Simulation summary

Formula  Space group  System  Theory  Remark  Strain energy per atom [meV per atom]
Zn2SeTe  #156  shear strain of +3% between the [11-20] and [1-100] directions  LDA  doubtful: it includes the strain energy of another functional's geometry  1.717